Computed values

1. β-silicon carbide, point defect Co$_{Si}$, charge state q = 0, spin S = 1/2, defect density 1×10²⁰ cm⁻³: r2SCAN + T-matrix and Boltzmann transport (remark: this method missed its lab check; leaves out scattering by the defect's spin or reorientation; rough, as its spin state depends on the k-points; rough, as a distortion around the defect is nearly unstable) mean phonon-defect scattering rate from the mass change alone (2 THz) 0.087 ns⁻¹, mean phonon-defect scattering rate from the mass change alone (3 THz) 0.53 ns⁻¹, mean phonon-defect scattering rate from the mass change alone (4 THz) 2.2 ns⁻¹, mean phonon-defect scattering rate from the mass change alone (6 THz) 30 ns⁻¹, mean phonon-defect scattering rate from the mass change alone (8 THz) 110 ns⁻¹, mean phonon-defect scattering rate from the mass change alone (12 THz) 43 ns⁻¹
2. wurtzite aluminum nitride (P6$_{3}$mc, hexagonal), nearest-neighbor Zr$_{Al}$–V$_{N}$ pair, charge 0, spin 1, about Cs symmetry, nucleus: Al with 4 N at 1.88 to 1.90 Å, 3.31 Å from the atom with the most spin, mean of 2 alike: HSE06 (remark: the isotropic part lacks core polarization) principal ²⁷Al hyperfine value (smallest in size) 4.22 MHz, principal ²⁷Al hyperfine value (middle in size) 4.33 MHz, principal ²⁷Al hyperfine value (largest in size) 6.03 MHz
3. the reaction cyclo[CH2CH2CHCHCH]* → CpH* + H* on Si-terminated ZrSi2(021) (axes c < a < b): r2SCAN+rVV10//rev-vdW-DF2 (remark: the same calculation in rev-vdW-DF2 missed its lab check) activation barrier from the adsorbed reactant 1.18 eV
4. amorphous In-Ga-Zn-O (In:Ga:Zn = 3:1:1), In atom (with a share of the trapped electrons; neighbours O at 2.14, 2.27, 2.28, 2.37 and 2.38 Å; nearest metal Zn at 2.76 Å; 1.83 Å from the defect) at an O vacancy (charge 0; the missing O was bonded to 2 In and 2 Zn; nearest metals Zn at 1.6 Å, Zn at 1.8 Å, In at 1.8 Å, In at 2.5 Å and Zn at 3.7 Å): r2SCAN (remark: such values missed their lab check, which had only other elements; a learned potential made the glass) quadrupole coupling C_Q of ¹¹⁵In 165 MHz, field-gradient asymmetry η 0.35
5. O/Mo(110) (2×1), θ = 0.5 ML, threefold-hollow adsorption, one impact of a neutral 15 eV Ar atom, incidence along the normal, impact parameter b = 1.77 Å to O at height 1.1 Å above the top and b = 1.78 Å to O at height 1.1 Å above the top, aimed 0.1 Å from the highest Mo atom, slab at 0 K, at maximum projectile force: r2SCAN (remark: not checked against measurements; one trajectory, not a mean) potential energy (relative to the slab at rest and the projectile far away) 10.47 eV
6. initially bare W(110), then modified (added O: 3.5 per nm²), recoil ejection of W from the surface, kick along the outward normal to the W atom, which has 10 W-W and 1 W-O bonds to the surface and lies 1.15 Å below the highest atom, 0.85 nm² cell at 0 K: r2SCAN molecular dynamics (remark: not checked against measurements; the free atom's calculated spin isn't the real one's) outward kinetic energy left to the W once it has escaped (estimated after a recoil of 12.17 eV) 0.26 eV, outward kinetic energy left to the W once it has escaped (estimated after a recoil of 13.54 eV) 0.36 eV, outward kinetic energy left to the WO once it has escaped (estimated after a recoil of 14.28 eV) 0.66 eV, outward kinetic energy left to the W once it has escaped (estimated after a recoil of 15.07 eV) 0.24 eV
7. Zn-S bond breaking by HBr(aq) in ZnS modeled as a Zn(OH)(H$_{2}$O)$_{2}$-SH cluster, adduct-free direct pathway, 1 M etchant as a preformed complex, 3 added explicit waters: ωB97M-V/SMD//B3LYP-D4 (remark: this method missed its lab check; the metal has fewer neighbors than in many solids, so may react far more easily than its film; the metal may hold too few waters; ωB97M-V's barriers on metals are below measured ones) gas-phase electronic part of the Gibbs energy barrier at 25 °C 91.0 kJ/mol, continuum solvation part of the Gibbs energy barrier at 25 °C -23.8 kJ/mol, zero-point part of the Gibbs energy barrier at 25 °C -6.7 kJ/mol, thermal enthalpy part of the Gibbs energy barrier at 25 °C 1.6 kJ/mol, entropic (-TΔS) part of the Gibbs energy barrier at 25 °C -3.2 kJ/mol
8. amorphous In-Zn oxide (In:Zn = 1:5), O atom (bonded to 4 Zn; 3.33 Å from the defect) at an O vacancy with one H 2.7 Å away (charge -1; as H on metal; the missing O was bonded to 4 Zn; the metals nearest to the vacant site are Zn at 1.6 Å, Zn at 1.7 Å, Zn at 1.7 Å, Zn at 2.8 Å and Zn at 3.1 Å): r2SCAN (remark: such values missed their lab check; a learned potential made the glass; metals trap two of the electrons, and in HSE06 such forms are almost never as stable as charge +1) quadrupole coupling C_Q of ¹⁷O 0.64 MHz, field-gradient asymmetry η 0.79
9. GaAs (gallium arsenide) (F$\bar{4}$3m, cubic), oxygen on the arsenic sublattice at the As core of an undissociated 60° perfect dislocation, Burgers vector 1/2⟨110⟩, line along ⟨110⟩, glide plane (111), core structure: glide set, with a 5/7 ring and a single period, one defect per 16.0 Å of line: HSE06 on r2SCAN geometries (remark: not checked against measurements) most stable charge state (at the core, Fermi level at mid-gap) 1 e, most stable charge state (in the bulk, Fermi level at mid-gap) 1 e, transition level above the bulk valence band (+1/-1, in the bulk) 0.97 eV
10. HfSiO$_{4}$ (amorphous), reaction Si-O + HBr → Si-Br + H-O of one molecule with one Si-O bond, for one representative 1.62 Å Si–O bond, attacked Si coordinated by 4 O, leaving O by 2 Si, Si–O–Si angle 138°: transition-state theory on r2SCAN+rVV10 (remark: not checked against measurements; a learned potential made the glass; may be several orders of magnitude too high; the search is unsure in glasses with a metal; rough, as the saddle's unstable mode wasn't resolved; no tunnelling or back reaction) log10 of the rate constant in s⁻¹ (once the molecule is beside the bond, 25 °C) -19.8, log10 of the rate per bond in s⁻¹ (in equilibrium with the gas at 1 bar, 25 °C) -31.5
11. an extra Cr atom in amorphous Si3N4, charge 0, mean over cells' lowest sites: PBEsol on r2SCAN geometries (remark: not checked against measurements; a learned potential made the glass; the guest binds to a flaw of the glass in some cells; the glass settled further in some cells) solution energy (against bulk Cr) 1.12 eV, solution energy (against a free Cr atom) -3.63 eV
12. a C dangling bond (backed by three C) near the interface of SiO2 on diamond(111), 0.7 Å into the diamond from interface 2, total charge 0, reaction: C• + H2 → C-H + H: HISS (remark: one path at one site in one model; not checked against measurements) forward barrier 0.55 eV, reverse barrier 0.63 eV, reaction energy (final less initial state) -0.08 eV
13. amorphous In-Ga-Zn-O (In:Ga:Zn = 2:1:3), Zn atom (bonded to 4 O; 2.45 Å from the defect) at interstitial H (charge -1; as a hydroxyl; nearest metals Zn at 2.4 Å, Zn at 2.5 Å, Ga at 2.5 Å, In at 2.8 Å and Ga at 3.0 Å): HSE06 on r2SCAN geometries (remark: such values missed their lab check; a learned potential made the glass; metals trap two of the electrons, and in HSE06 such forms are almost never as stable as charge +1; includes a lasting rearrangement of the glass) quadrupole coupling C_Q of ⁶⁷Zn 37.1 MHz
14. fluorite calcium fluoride, point defect Br$_{i}$, lowest-energy state along the hop path: PBEsol (remark: not checked against measurements) lowest principal value of the elastic dipole (positive if it expands the crystal) (charge -1, Fermi level at the valence band top) 16.3 eV, middle principal value of the elastic dipole (positive if it expands the crystal) (charge -1, Fermi level at the valence band top) 18.4 eV, highest principal value of the elastic dipole (positive if it expands the crystal) (charge -1, Fermi level at the valence band top) 26.2 eV
15. gaseous SiFCl, name: chlorofluorosilylene: binary-encounter-Bethe (BEB) theory on G0W0 levels//ωB97X-D3(BJ) (remark: not checked against measurements) electron-impact ionization rate coefficient (Maxwellian electrons, kT = 2 eV) 1.5e-16 m³/s, electron-impact ionization rate coefficient (Maxwellian electrons, kT = 3 eV) 1.3e-15 m³/s, electron-impact ionization rate coefficient (Maxwellian electrons, kT = 5 eV) 9.3e-15 m³/s, electron-impact ionization rate coefficient (Maxwellian electrons, kT = 10 eV) 5e-14 m³/s
16. alpha-germanium, nearest-neighbor P$_{Ge}$–Sb$_{Ge}$ pair, total magnetic moment 0 μB for q = +2 and 1 μB for q = +1: HSE06 (remark: one charge is never the lowest (negative U); the pair isn't bound at some charges; such energies were too low in their lab check) vertical photoionization energy (electron release from charge +1) 0.57 eV, vertical emission energy if radiative (hole capture at charge +1) 0.22 eV